Computed values

Calculations on the etch step *Ga + *AsH + HF(g) + HF(g) → *Ga-F + *AsH-H + HF(g) (HF splitting its H-F bond over Ga and AsH, with a second HF as the proton's relay) on GaAs(110), with one OH on each top Ga and one H on each top As (1.35 nm² surface cell) with transition-state theory on r2SCAN+rVV10 (remark: not checked against measurements; the products lie above the transition state; the surface is metastable, as it has a lower form) yield a log10 of the rate constant (s⁻¹) from the adsorbed state at 25 °C of -27.5, a log10 of the rate constant (s⁻¹) from the adsorbed state at 250 °C of -10.0 and a log10 of the rate constant (s⁻¹) from the adsorbed state at 600 °C of -0.7.
Calculations on dissociative electron attachment to gas-phase W(OH)2 producing W(OH)⁻ and OH with CCSD(T)//ωB97X-D3(BJ) (remark: not checked against measurements; a ground state's spin is unsure) yield a 0 K thermochemical threshold energy of 4.44 eV.
With CCSD(T)//ωB97X-D3(BJ), we obtain for gaseous GaEtCl2 (name: dichloro(ethyl)gallium) (remark: not checked against measurements) an ionization energy (adiabatic) of 9.81 eV, an electron affinity E(optimized neutral) − E(optimized anion) of 1.13 eV and a vertical photodetachment energy of the anion of 2.32 eV.
Calculations on rock salt AlN with Zn on 16.7% of the cation sites and Hf on 16.7% of the cation sites (stress-free, one quasi-random Al32Zn8Hf8N48 cell) with HSE06 on r2SCAN+rVV10 geometries (remark: the same calculation in r2SCAN+rVV10 missed its lab check) yield a total energy difference with respect to the wurtzite phase of 252.9 meV per formula unit.
With r2SCAN+rVV10, we obtain for chlorine adsorbed on Ru(0001) at a coverage of 0.25 monolayer (remark: the slab's magnetism may be an artefact; the added element's arrangement is assumed) a work function φ of 4.89 eV.
Calculations on initially clean m-HfO2(-111) with an adsorbed HF density of 5.3 × 10¹⁴ cm⁻² (1.31 nm² surface cell) with r2SCAN+rVV10 (remark: a rebuilt layer, which a real surface needn't reach; from a provisional projection) yield a mean ICOHP per F–Hf bond, added F with 1 Hf neighbours of -5.79 eV and a mean F-Hf bond order (ICOBI) for added F bonded to 1 Hf of 0.64.
With r2SCAN+rVV10, we obtain for perovskite SrTiO3 with 2 La for Sr and 1 Sr vacancy in 4 formula units (lowest arrangement found, stress-free, space group Amm2) (remark: not checked against measurements) an O weight at the valence band maximum (VBM) of 0.97, a Ti-projected weight of the conduction band edge of 0.91 and an O-projected weight of the conduction band edge of 0.06.
With DFT (r2SCAN), we obtain for Au_In in bixbyite In2O3 (In(S6) site, q = +2) an on-site force constant of Au along the softest direction of 34.5 eV/Å², a middle eigenvalue of the on-site force-constant matrix of Au of 45.7 eV/Å² and an Au self-force constant along the stiffest principal axis of 45.7 eV/Å².
With rev-vdW-DF2//r2SCAN+rVV10, we obtain for the reaction MoCl5 → MoCl5* (between the inhibitors) at a full inhibitor layer of methanethiol (bound by MeSH → CH3S* + ½ H2; 6.2 per nm²), less one molecule per cell, on clean (100) surface of TiN (1.78 nm² supercell) (remark: not checked against measurements) a reaction energy to the adsorbed products, relative to the separated reactants of -1.76 eV.
Calculations on a free-standing 1.24 nm thick (110) film of CoSi in P213 (24 atomic layers, both faces Si-terminated and cut 0.58 Å above the next Co/Si layer) with DFT (r2SCAN) (remark: magnetic here, unlike the bulk, perhaps spuriously) yield a relaxed d_1,2 (top layer = 1) of 0.590 Å, a relaxed d_2,3 (top layer = 1) of 0.639 Å and a relaxed d_3,4 (top layer = 1) of 0.182 Å.
With HSE06 on r2SCAN geometries, we obtain for an O atom (neighbours In at 2.12 Å (which has 5 O), In at 2.21 Å (5 O), In at 2.34 Å (5 O), In at 2.36 Å (6 O); 3.26 Å from the defect) at an O vacancy (charge +1; the missing O was bonded to 1 In and 2 Ga; nearest metals Ga at 1.7 Å, In at 2.1 Å, Ga at 2.4 Å, Ga at 2.7 Å and Ga at 3.5 Å) in a-In-Ga-O (cation ratio In:Ga = 3:1) (remark: not checked against measurements; a learned potential made the glass; this form is never the stable one in HSE06) a one-third of the trace of the ¹⁷O hyperfine tensor of -45.6 MHz, a smallest-magnitude ¹⁷O A-tensor principal component of -36.1 MHz, an intermediate-magnitude ¹⁷O A-tensor principal component of -36.4 MHz and a principal ¹⁷O HFCC (largest in magnitude) of -64.4 MHz.
With r2SCAN+rVV10, we obtain for the etch step F2(g) → F (on a further H) + F (on a further Si), with the surface's Si-H parted, which frees HF (the first reaction of F2 near the Si-H end group's bond of (*Si)3SiH) on Si(111) capped by a monolayer of H, one on each topmost Si (1.15 nm² surface cell) (remark: this method missed its lab check on barriers; another bond may react more easily; no saddle was found) an Ea from the initial state of the path of 0.00 eV.
Calculations on the reaction Hf(NEtMe)4 → C12H31HfN4* + H* (by C-H scission; Hf(NEtMe)4 = tetrakis(ethylmethylamido)hafnium) at a full inhibitor layer of pyridine (bound by pyridine → C5H4N* + ½ H2; 4.7 per nm²), less one molecule per cell, on bare W(110) (1.48 nm² cell) with r2SCAN+rVV10 (remark: the inhibitors move aside, over an unknown barrier) yield a transition-state C–H distance (reacting atoms) of 1.56 Å, a transition-state H–W distance (reacting atoms) of 2.72 Å and a transition-state C–W distance (reacting atoms) of 2.50 Å.
With PBEsol ΔSCF on r2SCAN+rVV10 geometries, we obtain for a C atom (in C6H15O3Si; bonded to 3 H and C; one of 3 alike) of reacted Si(OEt)4 (split into C6H15O3Si (on Mo and O) and C2H5O (on Mo)) on p(2×1)-O/Mo(110) (0.5 ML, threefold hollow) (adsorption density 0.89 nm⁻²) (remark: its lab check passed, but had no case like this; other products may be lower; the hole is probably overscreened in this small cell; a charge-transfer final state, so the main line may lie higher) a C 1s core-level binding energy relative to EF (calibrated against one experimental peak) of 285.65 eV.
With ωB97M-V//ωB97X-D3(BJ), we obtain for the gas-phase insertion reaction of SiCl2 with NbF5 giving Nb(SiCl2F)F4 (remark: this method missed its lab check on transition metals' reaction enthalpies) an enthalpy change from reactants to products at 298 K of -109.6 kJ/mol, a ΔG_rxn (100 °C, 1 bar) of -54.0 kJ/mol, a ΔG_rxn (200 °C, 1 bar) of -38.2 kJ/mol, a ΔG_rxn (300 °C, 1 bar) of -22.6 kJ/mol and a ΔG_rxn (400 °C, 1 bar) of -6.9 kJ/mol.
With DFT (r2SCAN), we obtain for Gd-doped tetragonal (P42/nmc) Hf0.5Zr0.5O2 with Gd on 6.25% of cation sites and compensating vacancies on 1.56% of O sites (polar-phase (001) in-plane lattice, ε∥ = 0%, this phase in its lowest-energy epitaxial orientation, single quasirandom Hf15Zr15Gd2O63 supercell) (remark: the same calculation in r2SCAN+rVV10 missed its lab check) an energy referenced to the polar Pca21 film of 28.2 meV per formula unit.
With r2SCAN+rVV10, we obtain for a surface O atom (bonded to Al, and to Si of the adsorbate; accepting an H bond from O; 0.4 Å below the adsorbate-free surface's top heavy atom) beside reacted SiMeCl3 (split into CH3Cl2Si (on O) and Cl (with no bond to the surface)) on amorphous Al2O3 surface with OH at an areal density of 7.2 nm⁻² (adsorption density 0.90 nm⁻²) (remark: one small patch, and a learned potential made the glass; the surface is metastable, as it has a lower form; other products may be lower) a length of the O–Al bond of 1.74 Å, a surface–adsorbate O–Si bond length of 1.61 Å and a H···A distance as acceptor A in O–H···A of 2.04 Å.
Calculations on the gas-phase reaction Mo(OMe)5 → MoH(OMe)4 + HCHO with ωB97M-V//PBE0-D3(BJ) (remark: not checked against measurements; the saddle lies below the separated products) yield a ΔH‡ (298 K), one step of 183.0 kJ/mol, a single-step barrier height in Gibbs free energy at 298 K and 1 bar of 185 kJ/mol, a single-step barrier height in Gibbs free energy at 500 K and 1 bar of 185 kJ/mol and a single-step barrier height in Gibbs free energy at 700 K and 1 bar of 186 kJ/mol.
Calculations on Zr-doped Σ5 (001) twist grain boundary in fcc Cu (1 solute atom per 0.64 nm²) with DFT (r2SCAN) (remark: only its sign was checked against measurements) yield a Δ(2γ_int) per solute atom in the Rice-Wang model, solute at its most stable site on either fracture surface (negative = embrittling) of 0.48 eV and a change in ideal work of separation per area, solute in its most stable free-surface site on either side of 0.12 J m-2.
With r2SCAN+rVV10 with HSE06 band edges, we obtain for I_Te in α-As2Te3 (4i lattice site bonded to 3 As, mean bond length 2.82 Å, best-case growth environment, elemental-referenced chemical potentials of -1.06 eV (I) and -0.01 eV (Te)) (remark: a lower state may be missing; not checked against measurements) an E_form at the VBM (q = +1) of 0.86 eV, an E_form at the VBM (q = 0) of 1.34 eV, an E_form at the VBM (q = -1) of 1.73 eV and a formation energy ΔEf with the Fermi level at the center of the bandgap of 1.24 eV.
With r2SCAN+rVV10, we obtain for a shorted metal-ferroelectric-metal structure of Pca2_1 Hf0.5Zr0.5O2(001) with W(110) as top and bottom electrodes (8 cation planes thick, ordered alloy, bcc W strained to fit the film, abrupt single-domain model, polarization counted from cubic fluorite, with 1/2 O removed for each outermost cation at its top interface, polarized away from the top interface, at the interface that the polarization points toward) (remark: not checked against measurements) a distance along the interface normal from the film's last cations to the 1st electrode layer of 2.55 Å, a vertical buckling in the electrode's terminating layer at the interface of 0.34 Å, a Bader charge summed over the near half of the electrode, per interface area of -0.10 e/nm², a Bader atomic charge averaged over the film's outermost O atoms of -1.26 e and a maximum height of the film's O atoms above its outermost cation plane of 0.89 Å.
With DFT (LDA), we obtain for polar orthorhombic (Pca21) HfO2 with Al on 6.25% of the cation sites and Nb on 6.25% of the cation sites (single-domain (001) epitaxial film at 0% in-plane biaxial strain, single Hf28Al2Nb2O64 SQS, 1 ∥ long axis, 3 ∥ polarization defined relative to the fluorite phase) (remark: not checked against measurements) a piezoelectric modulus e33 of -1.53 C m⁻², a piezoelectric modulus e31 of -1.79 C m⁻², a piezoelectric modulus e32 of -1.54 C m⁻², a piezoelectric modulus e15 of -0.29 C m⁻² and a piezoelectric modulus e24 of 0.73 C m⁻².
With LAK on r2SCAN geometries, we obtain for an O atom (bonded to 2 In, 1 Ga and 1 Zn; 3.26 Å from the defect) at an O vacancy holding one H (charge +1; as H on metal; the missing O was bonded to 4 In; nearest metals In at 2.1 Å, In at 2.3 Å, In at 2.3 Å, In at 2.5 Å and Ga at 3.5 Å) in a-InGaZnO (In:Ga:Zn = 3:1:2) (remark: such values missed their lab check; a learned potential made the glass) a ¹⁷O quadrupole coupling constant (C_Q) of 2.91 MHz.
Calculations on polar orthorhombic (Pca21) ZrO2 with Ga on 3.12% of the cation sites, Sc on 3.12% of the cation sites and compensating vacancies on 1.56% of the O sites (stress-free, one quasi-random Zr30GaScO63 cell) with hybrid DFT (HSE06) yield a mean static k value at fixed strain of 25.2, a long-axis (a) static dielectric constant, strain-clamped of 21.0, a constant-strain static dielectric constant, b-axis component of 26.0 and a static dielectric constant along the polar c axis at fixed strain of 28.4.